PdRb<sub>2</sub>Br<sub>4</sub> [I4/mmm, #139] by DSH → calculated smallest direct gap 5.083 eV